rev-vdW-DF2 run on NH3 surface species on a NiSi2(111) slab with silicon termination finished: shortest N–Si bond length between adsorbate and surface = 1.99 angstrom, intramolecular N–H bond length of the adsorbed species = 1.03 angstrom
LAK on r²SCAN geometries run on amorphous phase of In-Ga-Zn-O with 2:1:2 cation stoichiometry, O atom (bonded to 2 Ga and 1 Zn; 2.95 Å from the defect) at an O vacancy (charge 0; the missing O was bonded to 2 Ga and 1 Zn; nearest metals Ga at 1.4 Å, Ga at 1.7 Å, Zn at 2.0 Å, Zn at 3.0 Å and In at 3.2 Å) (remark: such values missed their lab check; a learned potential made the glass) finished: ¹⁷O NMR quadrupolar coupling parameter C_Q = 3.69 MHz
transition-state theory on r²SCAN+rVV10 run on bare Ru(0001), tetrakis(ethylmethylamido)hafnium adsorbed on a full inhibitor layer of ethanol (bound by EtOH → C2H5O* + ½ H2; 5.7 per nm²), less one molecule per cell,, 1.57 nm² cell, gas at 10 Pa (remark: not checked against measurements; with estimated vibrations) finished: base-10 logarithm of the equilibrium fractional coverage of the intact adsorbate at 250 °C, without reactions = -9.8
binary-encounter-Bethe (BEB) theory on Hartree-Fock orbitals with an ωB97M-V threshold run on gaseous In(CF3)2, name: bis(trifluoromethyl)indium (remark: not checked against measurements) finished: peak electron-impact total ionization cross section (TICS) = 11.9 Å², electron energy E_max at peak ionization cross section = 118 eV
rev-vdW-DF2 run on CH3CCH3/TiN(100) with mixed N/Ti termination finished: shortest C–N bond length between adsorbate and surface = 1.49 angstrom, shortest C–Ti bond length between adsorbate and surface = 2.20 angstrom, d_max(C-H) within the adsorbate = 1.11 angstrom, d_C–C of the adsorbed species = 1.53 angstrom
r²SCAN on r²SCAN+rVV10 geometries run on hydroxyl-covered monoclinic HfO2(001) with a bridging OH density of 7.6 × 10¹⁴ cm⁻², Hf atom (in C6H18HfN3; bonded to 3 N, and to 3 O of the surface) of the adsorbed product of the step O-H* + Hf(NMe2)4 → O-Hf(NMe2)3* + HNMe2, coverage 0.95 per nm² (remark: the product may have lower forms) finished: Bader charge on Hf in the ground state = 2.51 e, Hf Bader charge (core-hole state, incl. hole charge) = 2.56 e, adsorbate Bader electron gain in the core-hole state (overstates charge transfer) = 0.30
PBE0-D3(BJ) run on gas-phase reaction SiMe2Cl2 + H2O → SiMe2Cl(OH) + HCl finished: ΔH_rxn at 298 K = 1.2 kJ mol⁻¹, entropy change of the reaction at 298 K and 1 bar = 8 J/(mol K)
HSE06 on r²SCAN geometries run on amorphous In-Ga-Zn oxide (In:Ga:Zn = 5:1:6), Zn atom (bonded to 4 O at 1.94 to 2.00 Å), defect-free, quenched sample 4 (remark: such values missed their lab check; a learned potential made the glass) finished: ⁶⁷Zn C_Q = 22.9 MHz
r2SCAN meta-GGA run on iridium (No. 225), in tension along [211], other stresses relaxed (remark: past the first instability in r2SCAN) finished: elastic strain energy per atom under a tensile strain of 7.5% = 122.5 meV atom⁻¹, elastic strain energy per atom under a tensile strain of 10% = 200.8 meV atom⁻¹, elastic strain energy per atom under a tensile strain of 12.5% = 287.4 meV atom⁻¹, elastic strain energy per atom under a tensile strain of 15% = 375.0 meV atom⁻¹, elastic strain energy per atom under a tensile strain of 17.5% = 457.8 meV atom⁻¹
r²SCAN+rVV10//rev-vdW-DF2 run on H-transfer step from adsorbed Rh(C2H5)F5 to the Rh(111) surface, Rh(C2H5)F5* → Rh(C2H4)F5* + H* (remark: the same calculation in rev-vdW-DF2 missed its lab check; the energy of spin polarization is rev-vdW-DF2's; the slab's lower magnetic state isn't used; further bonds break past the saddle) finished: activation energy from the adsorbed reactant = 0.86 eV
r2SCAN meta-GGA run on Y3Al5O12 garnet, interstitial Mo finished: Bader charge on Mo for defect charge state q = 0 = 0.99 e
HSE06-D3//r²SCAN+rVV10 run on XeF2 adsorbed on a clean amorphous InGaZnO4 surface, coverage 0.86 per nm², intact (remark: not checked against measurements; one small patch, and a learned potential made the glass; at best metastable, as a reacted form is lower in r2SCAN+rVV10) finished: adsorption energy (negative if bound) = -0.84 eV
r²SCAN-D4//ωB97X-D3(BJ) run on gas-phase dissociation WO2(NMe2)2 → WO2(NMe2) + NMe2 (remark: not checked against measurements) finished: BDE(0 K) = 3.71 eV
HSE06 on r²SCAN geometries run on amorphous phase of In-Ga-Zn-O with 1:1:2 cation stoichiometry, O atom (bonded to 2 Ga and 1 Zn; 3.51 Å from the defect) at interstitial H (charge -1; as H on metal; nearest metals Zn at 1.8 Å, In at 1.9 Å, Zn at 2.9 Å, Ga at 3.0 Å and Zn at 3.2 Å) (remark: such values missed their lab check; a learned potential made the glass; usually not the lowest form at this charge) finished: ¹⁷O NMR quadrupolar coupling parameter C_Q = 4.12 MHz
scalar-relativistic Hartree-Fock run on an isolated pair of neutral H and In atoms, lowest electronic state found, classical scattering by the repulsive part of the potential, by centre-of-mass energy (remark: not checked against measurements) finished: transport cross section at 100 eV = 1.12 Å², transport cross section at 300 eV = 0.532 Å², transport cross section at 1000 eV = 0.196 Å², transport cross section at 3000 eV = 0.0627 Å²
r²SCAN+rVV10 run on SiO2 (amorphous, OH surface density 4.1/nm²), etch step (*O)2SiF2 + HF(g) + iPrOH(g) → (*O)SiF3 + *OH + CH3(CH(CH3)(OH))(g) (HF breaking the Si-O back bond, with iPrOH as the proton's relay; once the site has reacted with 1 HF), at the Si that starts bonded to F at 1.57, F at 1.58, O at 1.60 and O at 1.61 Å, whose 1.61 Å bond breaks, 1.45 nm² cell (remark: one patch of a glass that a learned potential made; one site of one small amorphous model; the surface is metastable, as it has a lower form) finished: ZPE correction to the activation energy from the adsorbed state = -0.03 eV, transition-state ZPVE relative to that of the separated reactants = 0.11 eV, ZPVE correction to ΔE_coads of the two molecules in the pre-reaction state = 0.14 eV, ΔZPE of reaction (isolated reactants to isolated products) = 0.10 eV